[PBEsol on HSE06 geometries] MgO in Fm-3m, Ga on Mg's site, charge 0, spin 1/2, about Oh symmetry, nucleus: Mg with 6 O at 2.06 to 2.11 Å, 4.24 Å from the atom with the most spin, mean of 6 alike (remark: this charge is never the stable one): ²⁵Mg quadrupolar coupling constant CQ = -1.55 MHz, atomic spin population (Voronoi partitioning) = 0.010 electrons